diamond cubic Si, complex of nitrogen at a substitutional site and tin at a substitutional site, charge state 0, C_3v symmetry by PBEsol at r²SCAN's lattice -> average distance between the defect N and its 3 neighbouring Si atoms in a supercell of 64 lattice sites sampled at a single k-point 1.930 Å